DFT results

We ran r2SCAN+U on monoclinic AgCu2NaO4 [P2/m] and found that its net spin moment is 0.14 μ_B/atom.
When hexagonal Si8C8H3 [P63] is calculated with r2SCAN, the net spin moment is 0.00 μ_B/atom.
When orthorhombic AlFO [Pmn21] is calculated with r2SCAN, the net spin moment is 0.00 μ_B/atom.
We ran r2SCAN on trigonal GeO6TeZn [P321] and found that its net spin moment is 0.00 μ_B/atom.
We ran r2SCAN on rhombohedral Co4Ge3In [R3] and found that its net spin moment is 0.38 μ_B/atom.
When rhombohedral Ba2Nb10O32Ta5 [R3] is calculated with r2SCAN, the net spin moment is 0.02 μ_B/atom.
We ran r2SCAN on NaCu3HfTiO6 [P6322] and found that its net spin moment is 0.00 μ_B/atom.
We ran r2SCAN on monoclinic LaO8SmTa2 [P2] (remark: 4f moments left out) and found that its net spin moment is 0.00 μ_B/atom.
We ran r2SCAN on Li2O2 [Pbca] and found that its net spin moment is 0.00 μ_B/atom.
We ran HSE06+D3 on trigonal GaHgIn2S3 [P-3m1] and found that its net spin moment is 0.00 μ_B/atom.
When trigonal InPt2Se3 [P-3m1] is calculated with r2SCAN+rVV10, the net spin moment is 0.00 μ_B/atom.
When Ti4Ge2N7 [R-3m] is calculated with r2SCAN+rVV10, the net spin moment is 0.00 μ_B/atom.
We ran r2SCAN on orthorhombic NiO3Pr (remark: 4f moments left out) and found that its net spin moment is 0.20 μ_B/atom.
When hexagonal O2SY2 [P63/mmc] is calculated with r2SCAN, the net spin moment is 0.00 μ_B/atom.
When tetragonal Be2MgPt2 [P42/mnm] is calculated with PBEsol, the net spin moment is 0.00 μ_B/atom.
When trigonal HfPd2S6 [P3m1] is calculated with r2SCAN+rVV10, the net spin moment is 0.00 μ_B/atom.